DFT results

According to PBEsol, Pt3Ni2In (P4/mmm) has a shear sound speed (polycrystalline) of 1.777 km/s and a Θ_D (elastic) of 247.0 K.
According to LDA, Ca3GeS4 (Pmm2) has a shear sound speed (polycrystalline) of 3.597 km/s and a Θ_D (elastic) of 428.1 K.
At the PET-OMat-S (machine-learned potential) level, ordered Mg0.5Zn0.5Hf1.5Zr0.5 (I4/mmm) shows a shear sound speed (polycrystalline) of 1.860 km/s and a Θ_D (elastic) of 222.4 K.
According to MACE-MPA-0 (machine-learned potential), Ni4InSn7 (P-43m) has a shear sound speed (polycrystalline) of 1.929 km/s and a Θ_D (elastic) of 234.4 K.
According to PET-OMat-S (machine-learned potential), BeZnGe2As4 (I-4) has a shear sound speed (polycrystalline) of 2.931 km/s and a Θ_D (elastic) of 345.3 K.
At the PBEsol level, Cs2Ca2Br5Cl (Amm2) shows a shear sound speed (polycrystalline) of 1.714 km/s and a Θ_D (elastic) of 174.6 K.
At the PET-OMAD-S (machine-learned potential) level, Cu2HgSnSeSTe2 (P1) shows a shear sound speed (polycrystalline) of 1.734 km/s and a Θ_D (elastic) of 196.3 K.
At the HSE06 level, MgTiZnGa (Pmmm) shows a shear sound speed (polycrystalline) of 3.436 km/s and a Θ_D (elastic) of 447.5 K.